DFT results

Within r²SCAN, C substituting for Si at the 30° Shockley partial in cubic Si (silicon) (Fd-3m, No. 227) (Burgers vector 1/6⟨112⟩, line along ⟨110⟩, glide plane (111), core structure: glide set, with its core atoms paired along the line, one defect per 15.4 Å of line) (remark: this method missed its lab check) is found to have a segregation energy to the dislocation for charge state 0, sign chosen so that positive means attraction of 0.64 eV.